Simulation summary

| Crystal | Space group | Functional | Result |
|---|---|---|---|
| orthorhombic Ca1 O6 V2 | Pbcn | HSE | calculated minimum direct band gap 3.99 eV; crystal density 3.87 g/cc; energy above the convex hull of competing phases 62 meV/atom |
| rock-salt CaTe | Fm-3m | HSE | calculated minimum direct band gap 3.53 eV |